Calculated properties

compound & system & functional & remark & result \\
\hline
4H-SiC (P63mc) with Tl on 6.25% of the C sites (3.0×10²¹ cm⁻³) & periodic array of neutral dopants, site beside 4 Si (hexagonal), at the undoped r2SCAN lattice, site symmetry 3m, no spin-orbit coupling & r²SCAN & not checked against measurements; the structure may be peculiar to so small a cell; another form is close in energy, and other methods may prefer it & calculated mean energy of the third-lowest impurity band in the gap (above the valence band edge) 2.54 eV; calculated bottom of the third-lowest impurity band in the gap (above the valence band edge) 2.07 eV; calculated top of the third-lowest impurity band in the gap (above the valence band edge) 3.24 eV; filling of the third-lowest impurity band in the gap 50 %; share on Tl of the third-lowest impurity band in the gap 29 %; share on Tl's neighbors of the third-lowest impurity band in the gap 25 % \\
Cd-doped 4H-SiC (P6₃mc, 3.0×10²¹ cm⁻³, 6.25% of C sites substituted) & ordered neutral h-site dopants, 4 Si neighbors, undoped-host lattice (r2SCAN), site sym. 3m, w/o SOC & LAK on r2SCAN geometries & not checked against measurements; the structure may be peculiar to so small a cell; another form is close in energy, and other methods may prefer it & calculated mean energy of the third-lowest impurity band in the gap (above the valence band edge) 3.13 eV; calculated bottom of the third-lowest impurity band in the gap (above the valence band edge) 2.73 eV; calculated top of the third-lowest impurity band in the gap (above the valence band edge) 3.76 eV; filling of the third-lowest impurity band in the gap 0.0 %; share on Cd of the third-lowest impurity band in the gap 28 %; share on Cd's neighbors of the third-lowest impurity band in the gap 28 % \\